Simulation summary

When a hydrogen interstitial defect in Bi3O2S3 (I4/mmm) is calculated with r²SCAN+rVV10, against HSE06's band edges, the defect formation energy of interstitial hydrogen in the +1 charge state for E_F at the top of the valence band is 0.39 eV.

We ran the study of a defect (r²SCAN, against HSE06's band edges) on an arsenic interstitial defect in Sn5Zn2Hg3Cu10S20 (C2) and found that its energy of formation of the defect with the Fermi energy at the gap centre, in the growth limit that favours it is 2.17 eV and its energy to form the interstitial from its elemental reservoir at a mid-gap Fermi level is 2.17 eV.

When the (0 0 1) face of Ga2Mn3O8 (C2/m) (on: cation) is calculated with r²SCAN+U, the E_ad of NH3 on a metal(loid) cation is -1.29 eV.

When Ta2Ge (Pnma) is calculated with r²SCAN, quasi-harmonic to first order, the direction-averaged linear expansion coefficient α_L(300 K) computed with the r2SCAN functional is 6.5 10⁻⁶/K, the linear thermal expansivity α averaged from 300 K to 1000 K using the r2SCAN meta-GGA is 6.9 10⁻⁶/K, the average Grüneisen parameter at 300 K (r2SCAN) is 1.74 and the isochoric temperature derivative of pressure at 300 K from r2SCAN is 4.05 MPa/K.